Calculated properties

Na2O [P42/mnm]
functional: DFT-PBEsol
theoretical smallest direct gap: 1.039 eV